Computed values

gas-phase reaction SiCl(CH3)3 + Si(NH2)3 → Si(CH3)3 + SiCl(NH2)3, second reactant: a molecular model of a K centre, which is a threefold Si with an unpaired electron; surface modeled: silicon nitride by ωB97M-V//ωB97X-D3(BJ) → Eckart κ(T) for the highest transition state at T = 100 °C 1, Eckart κ(T) for the highest transition state at T = 200 °C 1, Eckart κ(T) for the highest transition state at T = 300 °C 1, Eckart κ(T) for the highest transition state at T = 400 °C 1
the gas-phase protolysis SiHCl3 + HI → SiCl3I + H2 by ωB97M-V//ωB97X-D3(BJ) → Eckart κ(T) for the highest transition state at T = 100 °C 1.8, Eckart κ(T) for the highest transition state at T = 200 °C 1.4, Eckart κ(T) for the highest transition state at T = 300 °C 1.3, Eckart κ(T) for the highest transition state at T = 400 °C 1.2
gas-phase reaction Mo(cyclo[CH2CHCHCHCHCHCH])(CO)2 + B(OH)(OSiH3)2 → MoH(cyclo[CH2CHCHCHCHCHCH])(OB(OSiH3)2)(CO)2, second reactant: a molecular model of boron's hydroxyl; surface modeled: silica by ωB97M-V//ωB97X-D3(BJ) → Eckart κ(T) for the highest transition state at T = 100 °C 1.2, Eckart κ(T) for the highest transition state at T = 200 °C 1.1, Eckart κ(T) for the highest transition state at T = 300 °C 1, Eckart κ(T) for the highest transition state at T = 400 °C 1
the gas-phase protolysis SnCl4 + N2H4 → Sn(NH2NH)Cl3 + HCl by ωB97M-V//ωB97X-D3(BJ) → Eckart κ(T) for the highest transition state at T = 100 °C 1, Eckart κ(T) for the highest transition state at T = 200 °C 1, Eckart κ(T) for the highest transition state at T = 300 °C 1, Eckart κ(T) for the highest transition state at T = 400 °C 1
abstraction reaction Nb(CH3O)5 + H → Nb(CH3O)4(HCHO) + H2 in the gas phase by ωB97M-V//ωB97X-D3(BJ) → Eckart κ(T) for the highest transition state at T = 100 °C 3, Eckart κ(T) for the highest transition state at T = 200 °C 2, Eckart κ(T) for the highest transition state at T = 300 °C 1.6, Eckart κ(T) for the highest transition state at T = 400 °C 1.4
homogeneous gas reaction RhCl(CO)2 + CH3 → Rh(CO)2 + CH3Cl (abstraction route) by ωB97M-V//ωB97X-D3(BJ) → Eckart κ(T) for the highest transition state at T = 100 °C 1.4, Eckart κ(T) for the highest transition state at T = 200 °C 1.2, Eckart κ(T) for the highest transition state at T = 300 °C 1.1, Eckart κ(T) for the highest transition state at T = 400 °C 1.1
gas-phase ligand-exchange reaction In(CH3)3 + SiH2I2 → In(CH3)2I + SiH2ICH3 by ωB97M-V//ωB97X-D3(BJ) → Eckart κ(T) for the highest transition state at T = 100 °C 1, Eckart κ(T) for the highest transition state at T = 200 °C 1, Eckart κ(T) for the highest transition state at T = 300 °C 1, Eckart κ(T) for the highest transition state at T = 400 °C 1
the gas-phase reaction Ru(dmbd)(CO)2 + C6H5OH → RuH(OC6H5)(dmbd)(CO)2, second reactant: a molecular model of a phenolic hydroxyl; surface modeled: an oxidised carbon mask, or a resist; dmbd: 2,3-dimethylbutadiene by ωB97M-V//ωB97X-D3(BJ) → Eckart κ(T) for the highest transition state at T = 100 °C 2.4, Eckart κ(T) for the highest transition state at T = 200 °C 1.7, Eckart κ(T) for the highest transition state at T = 300 °C 1.4, Eckart κ(T) for the highest transition state at T = 400 °C 1.3